r2SCAN+rVV10 with HSE06 band edges run on R3̄m CuGaO₂ (112̄0)/Pbam Ca₂SnO₄ (010) finished: valence band step from the substrate to the film = 2.44 eV, conduction band step from the substrate to the film = 0.410 eV
r2SCAN+rVV10 with HSE06 band edges run on Pm-3m PrCd(110) on F-43m BP(110) (remark: this method failed a lab check: a barrier's change between two metals on one substrate; 4f levels left out) finished: electron barrier height = 1.30 eV, hole barrier height = 0.649 eV